* Hf3TiO8 in I-42m, Hf on Ti's site: r²SCAN with HSE06 band edges (remark: further charges may be stable) transition level above valence band (+2/0) 0.69 eV, transition level below conduction band (+2/0) 4.47 eV
* Cu2SiTe3 in Cc, Si_Cu center, 4a site at (0.01, 0.25, 0.5): HSE06 hybrid DFT (remark: further charges may be stable) transition level above valence band (+1/-1) 0.58 eV, transition level below conduction band (+1/-1) 0.29 eV
* Ag2CdSnSeS3 in Cm, N_Se center: HSE06 hybrid DFT transition level above valence band (0/-1) 0.47 eV, transition level below conduction band (0/-1) 0.65 eV
* tetragonal dysprosium niobate, W_Nb center: HSE06 hybrid DFT (remark: 4f levels left out) transition level above valence band (0/-1) 4.77 eV, transition level below conduction band (0/-1) 0.69 eV
* Ag4HgGe2S7 in Cc, V_Ge center, 4a site at (0.35, 0.33, 0.78): HSE06 hybrid DFT (remark: further charges may be stable) transition level above valence band (+2/+1) 0.70 eV, transition level below conduction band (+2/+1) 0.92 eV, transition level above valence band (+1/0) 0.77 eV, transition level below conduction band (+1/0) 0.85 eV, transition level below conduction band (0/-2) 0.43 eV
* scheelite lanthanum niobate, W_Nb center: HSE06 hybrid DFT transition level above valence band (0/-1) 5.08 eV, transition level below conduction band (0/-1) 0.69 eV
* amorphous Si42.86N57.14, C_i center, site average: HSE06 hybrid DFT (remark: this method failed its lab check in oxides; a learned potential made the glass) transition level above valence band (+1/-2) 2.16 eV, transition level below conduction band (+1/-2) 2.05 eV
* AlTaO4 in C2/m, W on Ta's site: DD-RSH-CAM transition level above valence band (0/-1) 5.85 eV, transition level below conduction band (0/-1) 1.62 eV
* Cd2ZnSe3 in Imm2, V_Zn center: HSE06 hybrid DFT (remark: further charges may be stable) transition level above valence band (0/-2) 0.66 eV, transition level below conduction band (0/-2) 1.05 eV
* CaBr2·6H2O in P321, Tm on Ca's site: r²SCAN+rVV10 with HSE06 band edges (remark: 4f levels left out) transition level above valence band (+1/-1) 3.42 eV, transition level below conduction band (+1/-1) 1.95 eV
* Ba2Ca(BO3)2 in C2/m, V_B center: HSE06 hybrid DFT transition level above valence band (+2/+1) 0.52 eV
* Ge3SeS2 in P21/m, Se_i center: HSE06 hybrid DFT (remark: further charges may be stable) transition level above valence band (0/-2) 0.82 eV, transition level below conduction band (0/-2) 0.08 eV